## tetragonal Pd₂BaPSb [P4mm, #99]
LAK results
remark: doubtful
DOS within ~0.4 eV of EF: 0.344 states/eV per atom

## zirconium nitride, (10-10)-oriented film, about 8 Å thick, with As for the outermost N
DFT-PBEsol results
DOS within ~0.2 eV of EF: 0.478 states/eV per atom

## orthorhombic Al₂GaAsSb₂ [Imm2, #44]
r2SCAN+D3(BJ) results
conduction-band effective mass: 0.17 m0

## cubic PbSn₃Co₄Nb₄ [P-43m, #215], neutral vacancy on the niobium sublattice (site 1 of 2), 24-atom cell
DFT-PBEsol results
average displacement of first-nearest-neighbor atoms away from the defect site: 0.024 angstrom
largest displacement of a host atom: 0.028 angstrom

## Na2CoSnO4 [C2/m], (010) surface, 4.7 Å film
DFT-PBE results
mean nearest-neighbour distance: 2.055 angstrom
extent of the slab's atomic coordinates along the surface normal: 3.341 angstrom
minimum nearest-neighbour distance: 1.843 angstrom

## tetragonal InSc₂N₃ [I4/mmm, #139]
DFT-PBEsol results
calculated largest energy gap near the Fermi level: 0.508 eV
calculated occupied-unoccupied gap: 0.508 eV

## monoclinic SnGe₂Si₂ [Cm, #8], neutral silicon on the germanium site (next to 3 Si and 1 Sn), 30-atom cell, from the pure elements
DFT-r2SCAN results
remark: doubtful: it includes the strain energy of another functional's geometry
energy of formation: 0.08 eV

## monoclinic PtSnS₄ [P2/m, #10], nanosheet, 1 layer
optB86b-vdW results
IP: 6.22 eV

## (11-20) trigonal HgCdBeSe₃ surface [P3m1, #156], 6.1 Å film
GLLB-SC results
calculated direct gap Eg,dir: 2.585 eV

## karelianite (vanadium sesquioxide), (0001)-oriented surface, 7.2 Å film
PET-OMat-S (machine-learned potential) results
γ_surf: 1.31 J m⁻²

## rhombohedral antimony telluride [R-3m, #166], nanosheet, 1 layer
DFT-r2SCAN results
conduction band minimum below the vacuum level: 4.05 eV

## (110) chalcopyrite copper gallium diselenide surface, 5.9 Å film
DFT-r2SCAN results
IP: 5.49 eV